Computed values

At the DFT (PBEsol) level, rutile-structured TiO2 with Ti-site co-substitution of 1 Y and 1 Ta per 8-f.u. supercell (minimum-energy configuration among those examined, no residual stress, sp. gr. Cm, rutile parent-cell axes (a ≤ b)) (remark: the same calculation in PBEsol on the r2SCAN+rVV10 structure missed its lab check) shows an optical dielectric constant along the a axis of 6.14, a high-frequency dielectric constant along b of 6.14 and a high-frequency dielectric constant along c of 7.18.
According to PBEsol (partly with r2SCAN force constants) + T-matrix and Boltzmann transport, Sr substituting for Ga in zinc-blende GaAs (space group F-43m) (charge state -1, off-center Sr, free-carrier scattering neglected, defect concentration 1×10²⁰ cm⁻³) (remark: the same calculation in r2SCAN missed its lab check on dopants that give free carriers; the defect's scattering is probably a little low; from a small supercell, whose images affect the defect strongly; rough, as an atom is too loosely held to be harmonic) has a lattice thermal conductivity κ_L at 200 K of 17.8 W m⁻¹ K⁻¹, a lattice thermal conductivity κ_L at 400 K of 10.9 W m⁻¹ K⁻¹ and a lattice thermal conductivity κ_L at 600 K of 7.98 W m⁻¹ K⁻¹.
At the PBEsol ΔSCF on r2SCAN geometries level, Hg substituting for Si in alpha-quartz SiO2 (space group P3221) (charge -2, atom: O with 1 Si at 1.56 Å and 1 Hg at 2.25 Å, 2.2 Å from the defect) (remark: such values missed their lab check) shows a ΔBE(O 1s) vs. defect-free bulk of -4.59 eV.
At the HSE06 hybrid DFT level, wurtzite Al0.75Sc0.25N with 8.33% Mg and 8.33% Ti on the cation sublattice (stress-free, Al28Sc12Ti4Mg4N48 SQS supercell, one configuration, monodomain) (remark: not checked against measurements) shows a piezoelectric coefficient e33 of 2.56 C/m2, a piezoelectric coefficient e31 of -0.67 C/m2, a piezoelectric coefficient e15 of -0.21 C/m2 and a piezoelectric modulus e31,f of a laterally clamped film of -2.35 C/m2.
At the harmonic transition-state theory on rev-vdW-DF2 level, the elementary step Si2Cl6_ad → 2 SiCl3_ad on Si-terminated Mo3Si(110) (remark: this method missed its lab check on barriers; only an estimate, as no saddle converged) shows a log₁₀ of the forward rate constant k_f (s⁻¹) at 200 °C of 12.7, a log₁₀ of the forward rate constant k_f (s⁻¹) at 300 °C of 12.8, a log₁₀ of the forward rate constant k_f (s⁻¹) at 400 °C of 12.9, a base-10 logarithm of the per-site reverse rate constant in s⁻¹ at 300 °C and unit coverages of -5.2 and a log10 of the probability of reaction per surface impingement from the gas at 300 °C of -0.1.
According to RPBE on rescaled r2SCAN geometries, interstitial H in HfC (space group Fm-3m) (most stable site, H next to 1 C, H taken from H2 gas) (remark: not checked against measurements) has a solution energy without ZPE correction of 0.96 eV and an E_sol incl. r2SCAN ZPE of 1.14 eV.
According to ωB97X-D3(BJ), gaseous Be(OH)2 (name: dihydroxoberyllium) has a distance from the beryllium centre to a ligand oxygen atom of 1.434 Å and a ∠O–Be–O of 177 degrees.
At the r2SCAN+rVV10 level, La-substituted Pbca Hf0.5Zr0.5O2 (antipolar orthorhombic), La/(all cations) = 6.25%, compensating O vacancy site fraction = 1.56% (epitaxial constraint: polar phase (111), biaxial strain -1%, orientation of lowest energy for this phase, 1 SQS, Hf15Zr15La2O63) (remark: not checked against measurements) shows a computed energy gap (counting any defect levels) of 4.03 eV.
According to r2SCAN-D4//ωB97X-D3(BJ), the gas-phase EI fragmentation MoSCl + e⁻ → [MoCl]⁺ + S + 2e⁻ (remark: not checked against measurements) has a thermodynamic energy threshold E_thr at 0 K of 12.83 eV.
At the transition-state theory on HSE06-D3(BJ)//r2SCAN+rVV10 level, tetrakis(ethylmethylamido)hafnium adsorbed on (3 NH2 + 1 NH3) per 4 top Al atoms on AlN(0001) (supercell area of 1.00 nm²) (remark: not checked against measurements; crowded by its periodic images; the polar slab has an unscreened field) shows an Arrhenius activation energy of molecular desorption at 250 °C of 0.93 eV, a log10(k_des/s⁻¹) for molecular desorption at 150 °C of 8.7, a log10(k_des/s⁻¹) for molecular desorption at 250 °C of 10.9 and a log10(k_des/s⁻¹) for molecular desorption at 350 °C of 12.3.
According to scalar-relativistic Hartree-Fock, a free pair of neutral mercury atoms (lowest-energy electronic solution found, classical scattering integral over the repulsive part of the pair potential, energy as E_CM) (remark: not checked against measurements) has a momentum-transfer cross section at 100 eV of 6.34 Å², a momentum-transfer cross section at 300 eV of 4.16 Å², a momentum-transfer cross section at 1000 eV of 2.43 Å² and a momentum-transfer cross section at 3000 eV of 1.40 Å².
According to scalar-relativistic MP2, a single gas-phase pair of neutral Al and Sn atoms (lowest electronic state found, relative to the separated-atom limit) (remark: not checked against measurements; the basis may hold a barely bound electron too tightly) has an interaction potential at an internuclear distance of 0.4 Å of 2316.4 eV.
According to DFT (PBEsol), the (112)[1-10] symmetric tilt grain boundary in MoSi2 with the C11b structure (remark: not checked against measurements) has an ideal work of separation of 3.83 J/m^2.
According to r2SCAN+rVV10, a Si atom (bonded to H and 3 N) of intact adsorbed SiH(NMe2)3 on clean Ru(0001) (θ = 0.99 nm⁻²) (remark: at best metastable, as a reacted form is lower) has a r(Si-H) of 1.52 Å, a r(Si-N) of 1.80 Å and a vertical distance above the highest heavy atom of the adsorbate-free surface of 2.6 Å.
According to LAK on r2SCAN geometries, an In atom (neighbours O at 2.10, 2.16, 2.17 and 2.36 Å; H at 1.85 Å; nearest metal Zn at 2.96 Å; 1.85 Å from the defect) at an O vacancy holding one H (charge -1; as H on metal; the missing O was bonded to 3 In and 1 Zn; nearest metals In at 1.7 Å, In at 2.0 Å, In at 2.3 Å, In at 3.5 Å and In at 3.9 Å) in amorphous In-Ga-Zn oxide (In:Ga:Zn = 10:1:1) (remark: such values missed their lab check, which had only other elements; a learned potential made the glass; it may ionize in a larger cell; metals trap two of the electrons, and in HSE06 such forms are almost never as stable as charge +1) has a C_Q(¹¹⁵In) of -136 MHz and an electric field gradient asymmetry parameter of 0.65.
According to r2SCAN+rVV10, a polar o-phase (Pca21) Hf0.5Zr0.5O2 (010) film with 3 layers of metal ions and vacuum on both sides (polar axis along c, alternating Hf and Zr planes, clean surfaces) (remark: not checked against measurements; it may have no barrier to the lower form; only metastable) has a layer-resolved ECoN, cation layer 1 from the higher-E_vac surface of 4.5, a layer-resolved ECoN, cation layer 2 from the higher-E_vac surface of 6.7 and a layer-resolved ECoN, cation layer 3 from the higher-E_vac surface of 5.4.
According to r2SCAN meta-GGA, a Ga atom (with a share of the trapped electrons; neighbours O at 1.88, 1.98 and 2.01 Å; nearest metal In at 2.75 Å; 2.5 Å from the defect) at interstitial H (charge -1; as a hydroxyl; nearest metals Ga at 2.5 Å, Ga at 2.7 Å, In at 2.8 Å, In at 3.0 Å and Ga at 3.2 Å) in amorphous phase of In-Ga-Zn-O with 2:3:1 cation stoichiometry (remark: such values missed their lab check; a learned potential made the glass; it may ionize in a larger cell; metals trap two of the electrons, and in HSE06 such forms are almost never as stable as charge +1) has a NQCC C_Q for Ga-71 of 17.3 MHz and an electric field gradient asymmetry parameter of 0.68.
At the r2SCAN meta-GGA level, interstitial F diffusion in cubic Al (space group Fm-3m) (F in 2-fold Al coordination at the rate-determining saddle point for three-dimensional diffusion) shows a net Bader charge of fluorine of -1.06 e and a Bader atomic volume of fluorine of 10.7 Å³.
According to binary-encounter-Bethe (BEB) theory on Hartree-Fock orbitals with an ωB97M-V threshold, gaseous RhMeF (name: fluoro(methyl)rhodium) (remark: not checked against measurements; Hartree-Fock's electronic state may differ from DFT's) has an electron-impact ionization rate constant (Maxwellian EEDF, T_e = 2 eV) of 1.7e-16 m³/s, an electron-impact ionization rate constant (Maxwellian EEDF, T_e = 3 eV) of 1.5e-15 m³/s, an electron-impact ionization rate constant (Maxwellian EEDF, T_e = 5 eV) of 1e-14 m³/s and an electron-impact ionization rate constant (Maxwellian EEDF, T_e = 10 eV) of 5.7e-14 m³/s.
At the rev-vdW-DF2//r2SCAN+rVV10 level, the reaction AsH3(g) → AsH2* + H* (dissociative adsorption) at the two atoms of one dimer (bare Si and bare Si) on clean Si(001)-2×1, calculated in a cell of four dimers (1.18 nm² cell) (remark: not checked against measurements) shows an E_ads before reaction (negative = bound) of -0.85 eV and a reaction energy from separated reactants to product of -2.29 eV.
At the RPBE ΔSCF on r2SCAN+rVV10 geometries level, a C atom (in C14H17Ru; bonded to 3 C, and to Ir of the surface) of reacted Ru(EtCp)2 (split into C14H17Ru (on Ir) and H (on Ir)) on clean Ir(111) (θ = 0.98 nm⁻²) (remark: not checked against measurements; other products may be lower) shows a core-level C 1s binding-energy shift (relative to C bonded to 3 C and Ru in gaseous Ru(EtCp)2, after adding the adsorbate-free surface's work function) of -0.18 eV.
At the CCSD(T)//ωB97X-D3(BJ) level, the gas-phase EI fragmentation RuCl3Br + e⁻ → [RuCl2Br]⁺ + Cl + 2e⁻ (remark: not checked against measurements; some of this molecule's thresholds have a large triples correction; a ground state's spin is unsure) shows a thermodynamic energy threshold E_thr at 0 K of 11.76 eV.
At the ωB97M(2)//PBE0-D3(BJ) level, the gas-phase reaction POCl3 + NH3 → POCl2(NH2) + HCl (remark: not checked against measurements; the barrier from the reactants' complex may be much higher) shows an enthalpy of activation at 298 K (one step, relative to separated reactants) of 103.7 kJ/mol.
According to HSE06 hybrid DFT, interstitial H near the a-HfO2/a-InGaZnO4 interface (1.7 Å deep in the amorphous HfO2 measured from interface #1, number of O bonds 1 for charge +1 e and 1 for charge -1 e) (remark: one site in one model; one charge is only metastable; the H stays a proton, with its electrons on the stack's own atoms; this method missed its lab check; includes rebonding) has a ΔQ (+1/-1) of 15.6 amu^½ Å.
According to PBE0-D3(BJ)//ωB97X-D3(BJ), gaseous Si(SiH3)Cl3 (name: trichloro(silyl)silane) (remark: not checked against measurements) has an adiabatic electron affinity EA_ad of 0.70 eV and a first VDE of the corresponding monoanion of 2.82 eV.
According to rev-vdW-DF2//r2SCAN+rVV10, InMe3 adsorbed on hydroxylated rutile SnO2(110), with 4.7 terminal OH and 4.7 bridging OH per nm² (coverage 0.78 per nm², reacted: split into InCH3 (on O) and C2H6 (unbound), 2 In-C bonds opened and 1 C-C bond formed) (remark: not checked against measurements; electrons probably enter the slab's conduction band, so it's sensitive to the cell and method; depends on the slab's thickness; other products may be lower) has an E_ads for reactive adsorption from the gas phase (negative if exothermic) of -2.24 eV.
At the ωB97M-V//ωB97X-D3(BJ) level, ZrClI⁺ → ZrI⁺ + Cl (gas phase) (remark: not checked against measurements) shows a D(0 K) of 4.67 eV.
At the transition-state theory with Eckart tunneling on r2SCAN-D4//ωB97X-D3(BJ) level, the gas-phase reaction CoCp(CO) + Si(NH2)4 → CoH(NHSi(NH2)3)Cp(CO) (second reactant: a molecular model of an amino group; surface modeled: silicon nitride) (remark: not checked against measurements; needs a change of spin, so may be far slower) shows a log10 of the high-pressure rate constant k_∞ (cm³ molecule⁻¹ s⁻¹) on the singlet potential energy surface at T = 100 °C of -21.4, a log10 of the high-pressure rate constant k_∞ (cm³ molecule⁻¹ s⁻¹) on the singlet potential energy surface at T = 200 °C of -20.3, a log10 of the high-pressure rate constant k_∞ (cm³ molecule⁻¹ s⁻¹) on the singlet potential energy surface at T = 300 °C of -19.5 and a log10 of the high-pressure rate constant k_∞ (cm³ molecule⁻¹ s⁻¹) on the singlet potential energy surface at T = 400 °C of -18.9.
According to HSE06 on r2SCAN geometries, an O atom (bonded to 2 In and 2 Ga; 2.93 Å from the defect) at an O vacancy holding one H (charge +1; as H on metal; the missing O was bonded to 2 Ga and 1 Zn; nearest metals Ga at 1.8 Å, Zn at 2.0 Å, Ga at 2.8 Å, Zn at 3.2 Å and In at 3.3 Å) in amorphous InGaZnO4 (remark: such values missed their lab check; a learned potential made the glass) has a ¹⁷O quadrupole coupling constant (C_Q) of 5.00 MHz.
At the PBEsol with a finer k-mesh on r2SCAN+rVV10 geometries level, a wurtzite-phase GaN(0001) film with top and bottom NiAl(110) electrodes shorted together (monodomain ferroelectric 8 cation layers thick, CsCl-type NiAl constrained to its in-plane lattice, abrupt interfaces) (remark: the same calculation in r2SCAN+rVV10 missed its lab check; a band edge is near the Fermi level in r2SCAN+rVV10, so carriers may spill into the film; includes any change in the interface's bonding) shows an n-type SBH difference between polarization states (away from minus toward the electrode) of -0.72 eV.
At the rev-vdW-DF2 level, the reaction Rh(acac)(cod)* → Rh(acac)* + cod* on Rh(111) precovered with 2.5 CH3 per nm² (1.57 nm² cell, acac: acetylacetonate, cod: 1,5-cyclooctadiene) (remark: this method missed its lab check on clean surfaces' barriers; the search may have missed a lower arrangement of the layer; the clean surface's value is doubtful; DFT didn't follow the whole path) shows a transition-state destabilization relative to the clean surface, both energies referenced to the gas (positive = less stable) of 0.19 eV.
At the a collision-limit estimate on ωB97M(2)//PBE0-D3(BJ) level, the gas-phase reaction TaCl4(OiPr) → TaCl3(OiPr) + Cl (remark: not checked against measurements) shows a log10 of the upper-bound first-order rate constant (s⁻¹) in the high-pressure limit at 200 °C of -24.5, a log10 of the upper-bound first-order rate constant (s⁻¹) in the high-pressure limit at 300 °C of -17.1 and a log10 of the upper-bound first-order rate constant (s⁻¹) in the high-pressure limit at 400 °C of -12.0.